## hexagonal Ta$_2$NbN$_3$ (P$\bar{6}$m2, #187), -0.8% uniaxial strain parallel to [1$\bar{1}$00]
GGA-PBE results
energy relative to the unstrained cell: 1.193 meV/atom
uniaxial stress, positive in tension: -4.283 GPa

## alpha-HgS, biaxially strained by -2% in the (0001) plane
PET-OMat-S+D3(BJ) (machine-learned potential) results
energy relative to the unstrained cell: 2.438 meV/atom
mean in-plane stress, positive in tension: -0.871 GPa